* silicon-I, interstitial lithium diffusion, path: the lowest for long-range travel, charge +1: PBEsol (remark: the same calculation in r2SCAN missed its lab check) lowest principal value of the saddle's elastic dipole less the ground state's orientation average (positive if it expands the crystal) -0.6 eV, middle principal value of the saddle's elastic dipole less the ground state's orientation average (positive if it expands the crystal) 2.7 eV, highest principal value of the saddle's elastic dipole less the ground state's orientation average (positive if it expands the crystal) 2.7 eV
* α-quartz silicon dioxide [#154], interstitial iron diffusion, path: the lowest for long-range travel along one line, charge +2: DD-r2SCAN (remark: the supercell may bias an open shell's anisotropy; not checked against measurements) lowest principal value of the saddle's elastic dipole less the ground state's orientation average (positive if it expands the crystal) -2.8 eV, middle principal value of the saddle's elastic dipole less the ground state's orientation average (positive if it expands the crystal) 0.9 eV, highest principal value of the saddle's elastic dipole less the ground state's orientation average (positive if it expands the crystal) 1.9 eV
* monoclinic zirconium dioxide, interstitial gallium diffusion, path: the lowest for long-range travel along one line, charge +1: PBEsol (remark: a rival form or path lies close; not checked against measurements) lowest principal value of the saddle's elastic dipole less the ground state's orientation average (positive if it expands the crystal) 1.9 eV, middle principal value of the saddle's elastic dipole less the ground state's orientation average (positive if it expands the crystal) 14.4 eV, highest principal value of the saddle's elastic dipole less the ground state's orientation average (positive if it expands the crystal) 17.8 eV
* CaF2 [Fm-3m], Na migration by the interstitial mechanism, path: the lowest for long-range travel, charge +1: r²SCAN (remark: not checked against measurements) lowest principal value of the saddle's elastic dipole less the ground state's orientation average (positive if it expands the crystal) 2.6 eV, middle principal value of the saddle's elastic dipole less the ground state's orientation average (positive if it expands the crystal) 3.9 eV, highest principal value of the saddle's elastic dipole less the ground state's orientation average (positive if it expands the crystal) 9.5 eV
* rock-salt titanium mononitride, interstitial boron diffusion, path: the lowest for long-range travel: r²SCAN (remark: a rival form or path lies close; not checked against measurements) lowest principal value of the saddle's elastic dipole less the ground state's orientation average (positive if it expands the crystal) -2.8 eV, middle principal value of the saddle's elastic dipole less the ground state's orientation average (positive if it expands the crystal) -2.7 eV, highest principal value of the saddle's elastic dipole less the ground state's orientation average (positive if it expands the crystal) 16.1 eV
* fcc iridium, v_Ir-mediated Co_Ir diffusion, path: the lowest for long-range travel: r²SCAN (remark: the same calculation in PBEsol missed its lab check) lowest principal value of the saddle's elastic dipole less the ground state's orientation average (positive if it expands the crystal) -1.3 eV, middle principal value of the saddle's elastic dipole less the ground state's orientation average (positive if it expands the crystal) 3.7 eV, highest principal value of the saddle's elastic dipole less the ground state's orientation average (positive if it expands the crystal) 14.7 eV
* 3C-silicon carbide [#216], interstitial aluminum diffusion, path: the lowest for long-range travel, charge +3: HSE06 (remark: not checked against measurements) lowest principal value of the saddle's elastic dipole less the ground state's orientation average (positive if it expands the crystal) -7.2 eV, middle principal value of the saddle's elastic dipole less the ground state's orientation average (positive if it expands the crystal) 6.9 eV, highest principal value of the saddle's elastic dipole less the ground state's orientation average (positive if it expands the crystal) 6.9 eV
* A-lanthana, v_La-mediated Mg_La diffusion, path: the lowest for long-range travel within one plane, charge -4: PBEsol (remark: the pair may not be bound; a rival form or path lies close; not checked against measurements) lowest principal value of the saddle's elastic dipole less the ground state's orientation average (positive if it expands the crystal) -6.3 eV, middle principal value of the saddle's elastic dipole less the ground state's orientation average (positive if it expands the crystal) -1.4 eV, highest principal value of the saddle's elastic dipole less the ground state's orientation average (positive if it expands the crystal) 10.4 eV
* aluminum [#225], vacancy-mediated vanadium diffusion on the aluminum sublattice, path: the lowest for long-range travel: r²SCAN (remark: the same calculation in PBEsol missed its lab check) lowest principal value of the saddle's elastic dipole less the ground state's orientation average (positive if it expands the crystal) -1.3 eV, middle principal value of the saddle's elastic dipole less the ground state's orientation average (positive if it expands the crystal) 1.5 eV, highest principal value of the saddle's elastic dipole less the ground state's orientation average (positive if it expands the crystal) 7.9 eV
* hexagonal gallium(III) nitride, interstitial gold diffusion, path: the lowest for long-range travel within one plane, charge +1: r²SCAN (remark: not checked against measurements) lowest principal value of the saddle's elastic dipole less the ground state's orientation average (positive if it expands the crystal) -8.0 eV, middle principal value of the saddle's elastic dipole less the ground state's orientation average (positive if it expands the crystal) -1.0 eV, highest principal value of the saddle's elastic dipole less the ground state's orientation average (positive if it expands the crystal) 13.6 eV
* anatase TiO2 [I41/amd], Si migration by the interstitial mechanism, path: the lowest for long-range travel, charge +4: PBEsol (remark: not checked against measurements) lowest principal value of the saddle's elastic dipole less the ground state's orientation average (positive if it expands the crystal) -3.3 eV, middle principal value of the saddle's elastic dipole less the ground state's orientation average (positive if it expands the crystal) -2.5 eV, highest principal value of the saddle's elastic dipole less the ground state's orientation average (positive if it expands the crystal) 1.1 eV
* MgO [Fm-3m], As migration by the interstitial mechanism, path: the lowest for long-range travel, charge -1: HSE06 (remark: not checked against measurements) lowest principal value of the saddle's elastic dipole less the ground state's orientation average (positive if it expands the crystal) -2.7 eV, middle principal value of the saddle's elastic dipole less the ground state's orientation average (positive if it expands the crystal) -1.1 eV, highest principal value of the saddle's elastic dipole less the ground state's orientation average (positive if it expands the crystal) 15.3 eV
* Ni [Fm-3m], Pt migration by the vacancy mechanism, path: the lowest for long-range travel, on Ni's site, paired with a vacancy of Ni: RPBE (remark: a rival form or path lies close; this method missed its lab check) lowest principal value of the saddle's elastic dipole less the ground state's orientation average (positive if it expands the crystal) -3.2 eV, middle principal value of the saddle's elastic dipole less the ground state's orientation average (positive if it expands the crystal) 0.0 eV, highest principal value of the saddle's elastic dipole less the ground state's orientation average (positive if it expands the crystal) 7.7 eV
* C-type yttria, interstitial hydrogen diffusion, path: the lowest for long-range travel, charge +1: PBEsol (remark: not checked against measurements) lowest principal value of the saddle's elastic dipole less the ground state's orientation average (positive if it expands the crystal) -3.6 eV, middle principal value of the saddle's elastic dipole less the ground state's orientation average (positive if it expands the crystal) -0.3 eV, highest principal value of the saddle's elastic dipole less the ground state's orientation average (positive if it expands the crystal) 6.4 eV
* beta-gallium(III) oxide, interstitial tin diffusion, path: the lowest for long-range travel along one line, charge +2: HSE06 (remark: a rival form or path lies close; not checked against measurements) lowest principal value of the saddle's elastic dipole less the ground state's orientation average (positive if it expands the crystal) -10.4 eV, middle principal value of the saddle's elastic dipole less the ground state's orientation average (positive if it expands the crystal) 4.8 eV, highest principal value of the saddle's elastic dipole less the ground state's orientation average (positive if it expands the crystal) 11.2 eV
* w-aluminum nitride, interstitial calcium diffusion, path: the lowest for long-range travel within one plane, charge +2: r²SCAN (remark: not checked against measurements) lowest principal value of the saddle's elastic dipole less the ground state's orientation average (positive if it expands the crystal) -6.9 eV, middle principal value of the saddle's elastic dipole less the ground state's orientation average (positive if it expands the crystal) -6.4 eV, highest principal value of the saddle's elastic dipole less the ground state's orientation average (positive if it expands the crystal) 7.6 eV